Computed values

[r²SCAN] Ra2CuPoO6 (Fm-3m, No. 225), Sb_Po defect, 1-in-4 replacement (remark: doubtful): substitution energy = -1.70 eV
[r²SCAN] Pb5CdS3Se3 (Pmm2, No. 25): cell length a = 4.221 angstrom, b lattice parameter = 6.024 angstrom, c lattice constant = 12.71 angstrom
[HSE] (110) TiV2 surface (I4/mmm, No. 139), 4.3-Å-thick slab (remark: doubtful: it includes the strain energy of another functional's geometry): surface energy γ = 2.37 J/m^2
[LDA] wurtzite MgSe (P63mc, No. 186), Bi_Mg defect, 1-in-24 replacement: M_tot per cell = 0.998 μ_B, largest atomic spin magnetic moment = 0.321 μ_B
[HSE] V2AuS4 (Imm2, No. 44) (remark: doubtful: it includes the strain energy of another functional's geometry): formation enthalpy = -0.85 eV atom⁻¹
[r²SCAN] KGaCr2O8 (C2/m, No. 12), neutral V_Cr defect, supercell size: 36 atoms: mean outward NN displacement Δr around the defect = -0.389 angstrom, maximum atomic displacement in the host lattice = 1.711 angstrom
[r²SCAN] ScHfN2 (P63/mmc, No. 194), C_N defect, 1-in-16 replacement: cell length a = 3.180 angstrom, c lattice constant = 10.62 angstrom, mean distance between the dopant and its 6 nearest neighbours = 2.259 angstrom, per-atom volume change ΔV/V0 = 0.599 %
[LDA] InAl5Sb6 (Pm, No. 6), neutral V_Sb defect (site 5 of 6), supercell size: 24 atoms (remark: doubtful): M_tot per cell = 0.002 μ_B, largest atomic spin magnetic moment = 0.000 μ_B
[mBEEF] BaTiN2 (P4/nmm, No. 129), neutral V_Ti defect, supercell size: 32 atoms: M_tot per cell = 4 μ_B, largest atomic spin magnetic moment = 0.704 μ_B
[r2SCAN+SOC] YRuPdSi2 (I-4m2, No. 119), Pb_Si defect, 1-in-10 replacement: D(E) averaged from about 0.4 eV below to about 0.4 eV above EF = 0.446 states/eV per atom
[SevenNet-0 (machine-learned potential)] (110) CoFe surface (Pm-3m, No. 221), 5.9-Å-thick slab: surface energy γ = 2.10 J/m^2
[PET-OMat-S (machine-learned potential)] (100) Ta2WB2 surface (P4/mbm, No. 127), 12.1-Å-thick slab: surface energy γ = 3.51 J/m^2
[GGA-PBEsol] Au2Sb (P63/mmc), (11-20) surface, 10.4 Å film: surface energy γ = 0.90 J/m^2
[CHGNet 0.3.0 (machine-learned potential)] HfMnO4 (P2/c, No. 13) (remark: not the ground state): bulk elastic modulus = 148 GPa
[LDA] TiCoSi4 (R-3m, No. 166), Ni_Si defect (6-fold site), 1-in-16 replacement (remark: doubtful: it includes the strain energy of another functional's geometry): substitution energy = 0.83 eV
[GGA-PBEsol] (11-20) YNi4Ga2Al surface (R-3m, No. 166), 6.0-Å-thick slab: surface energy γ = 1.71 J/m^2
[LAK] FeSi-type CoSi, Ti_Co defect, 1-in-16 replacement (remark: doubtful: it includes the strain energy of another functional's geometry): substitution energy = 1.03 eV
[PBEsol+U] wurtzite-derived MgGeN2, W_Mg defect, 1-in-8 replacement (remark: doubtful: differences from other cells or methods may come from unequal k-meshes, smearings or other settings): largest atomic spin magnetic moment = 1.368 μ_B
[r2SCAN+rVV10] ScCr2AlS6 (R3, No. 146), Ga_Al defect, 1-in-4 replacement: M_tot per cell = 24 μ_B, largest atomic spin magnetic moment = 2.886 μ_B
[r²SCAN] NbInS2, (11-20) film, about 8 Å thick, with Ta for the outermost Nb (remark: doubtful): D(E) averaged from about 0.2 eV below to about 0.2 eV above EF = 0.514 states/eV per atom
[WC+SOC] B2 PdCu (remark: doubtful: the average over energy may be far from the value at the Fermi level itself, and can even change the other way): D(E) averaged from about 0.4 eV below to about 0.4 eV above EF = 1.150 states/eV per atom
[HSE] CrCoP (Pnma) (remark: doubtful: it includes the strain energy of another functional's geometry): formation enthalpy = -0.39 eV atom⁻¹
[HSE] (001) Y2Zr2N3 surface (C2/m, No. 12), 5.5-Å-thick slab: D(E) averaged from about 0.2 eV below to about 0.2 eV above EF = 0.674 states/eV per atom
[HSE] Al4Ti3C6 (R-3m, No. 166), O_C defect (next to 3 Al and 3 Ti), x_O = 16.7% (remark: doubtful: the average over energy may be far from the value at the Fermi level itself, and can even change the other way): D(E) averaged from about 0.4 eV below to about 0.4 eV above EF = 0.163 states/eV per atom